First-principles data

InGaZnO₄ (amorphous), O atom (bonded to 1 In, 1 Ga and 1 Zn; 3.53 Å from the defect) at interstitial H (charge -1; as a hydroxyl; nearest metals In at 2.6 Å, Zn at 2.6 Å, Ga at 2.7 Å, Ga at 2.8 Å and In at 3.0 Å); r²SCAN (remark: not checked against measurements; a learned potential made the glass; metals trap two of the electrons, and in HSE06 such forms are almost never as stable as charge +1; includes a lasting rearrangement of the glass; without the cell's charged background, about 0.2 eV higher per unit of positive charge; with the core hole its sign may differ); initial-state O 1s core-level shift (CLS) from the mean O binding energy in the defect-free film: -0.21 eV; O 1s binding energy shift without final-state effects, relative to the same atom in the absence of the defect: -0.42 eV